1. ZrSiO4 in P2/c: GGA-PBE mean Si-site bond distance (CN = 6) 1.845 angstrom